BaLaTe$_{2}$ (space group R$\bar{3}$m, No. 166) (biaxially strained by +2% in the (0001) plane, cell otherwise fixed) was studied in PBEsol (remark: without LO-TO splitting), where its top zone-centre optical mode equals 130 cm^-1.

Within SevenNet-l3i5 (machine-learned potential), NbWMo$_{4}$ (space group Cmmm, No. 65) (remark: without LO-TO splitting) is found to have a top zone-centre optical mode of 214 cm^-1.

Within LDA, NaKInGaF6 (space group F-43m) (remark: doubtful) is found to have a harmonic average of the effective mass of holes over crystal directions of 1.463 m0.

Within MS0, Ba2AgAuO4 (space group C2/m) (on the lattice of Sr2AgAuO4) is found to have a calculated minimum direct energy gap of 1.883 eV.

PdPt$_{2}$Sb$_{2}$ (space group R$\bar{3}$m, No. 166) (+2% [1$\bar{1}$00] uniaxial strain) was studied in r²SCAN, where its volume per atom equals 20.0 A^3/atom.

Ti$_{3}$N$_{2}$ (space group R$\bar{3}$c, No. 167) was studied in HSE12, where its calculated bandgap energy equals 0.00 eV.

Within GFN1-xTB (tight binding), GaAl$_{2}$As$_{3}$ (space group Immm, No. 71) is found to have a volume per atom of 17.5 A^3/atom.

Ir$_{2}$RhAl$_{3}$ (space group Cmmm, No. 65) ((001) biaxial strain, ε = +1%) was studied in r²SCAN (remark: without LO-TO splitting), where its top zone-centre optical mode equals 359 cm^-1.

Within MACE-MPA-0 (machine-learned potential), InAl4N3As2 (space group R3m) (on the lattice of InGa4N3As2) (remark: without LO-TO splitting) is found to have a top zone-centre optical mode of 701 cm^-1.

CN (space group Pnnm) (-0.5% uniaxial strain along [010]) was studied in PBEsol, where its E(ε) − E(0) equals 0.222 meV per atom and its applied uniaxial stress (σ > 0 for tension) equals -2.337 GPa.

ordered PbSe$_{0.25}$Te$_{0.75}$ (space group P4/mmm, No. 123) ((110) biaxial strain, ε = +1.5%) was studied in r2SCAN+rVV10, where its volume per atom equals 33.9 A^3/atom.

Cs2KAt3 (space group P-3m1) was studied in r²SCAN, where its volume per atom equals 57.7 A^3/atom.

ZrTi3Si4 (space group Cm) was studied in PBEsol (remark: doubtful: it relaxed to a cell whose proportions differ from the given one's by over 8%), where its D(E) averaged from about 0.4 eV below to about 0.4 eV above E$_{F}$ equals 0.442 states/eV per atom, its Hill shear modulus equals 95.54 GPa, its modulus of elasticity (Hill average) equals 237.1 GPa, its maximum phonon frequency at Γ (simulation cell) equals 469.8 cm^-1, its ΔE$_{mix}$ vs. Cmcm ZrSi and Cmcm TiSi equals 33.52 meV per atom and its Poisson's ratio (Hill) equals 0.241.

moganite (SiO2) (space group C2/c) (+3% biaxial strain in the (100) plane, other dimensions held) was studied in r²SCAN, where its lowest ω$_{opt}$(Γ) (< 0 if imaginary) equals 47.65 cm^-1, its ⟨ε$_{∞}$⟩ equals 2.297 and its n$_{∞}$ (orientational average) equals 1.516. As measured, unstrained SiO2 (amorphous) has an electronic permittivity of 2.25. As measured, unstrained SiO2 (quartz, P3121) has a refractive index of 1.553 (at 589.3 nm, 293 K).

Within PET-OMat-S (machine-learned potential), LaAu$_{2}$Cd$_{2}$ (space group I4/mmm, No. 139) is found to have a volume per atom of 24.1 A^3/atom.

Within MS-B86bl, Cd$_{2}$Sn$_{2}$SSe$_{2}$Te (space group Pmm2, No. 25) (keeping the Sn$_{2}$Pb$_{2}$SSe$_{2}$Te lattice) is found to have a D(E) averaged from about 0.2 eV below to about 0.2 eV above E$_{F}$ of 0.200 states/eV per atom.